We ran GGA-PBEsol on Mn2OsSi (Pmmm) (remark: doubtful) and found that its d_max from Os to its first coordination shell is 2.511 Å.
We ran r²SCAN on orthorhombic osmium diboride (Pmmn) and found that its d_max from Os to its first coordination shell is 2.296 Å.
When Br6HOs (C2/m) (at 4 GPa) is calculated with r2SCAN+D3(BJ), the d_max from Os to its first coordination shell is 2.489 Å and the ΔV/V is -15.54 %.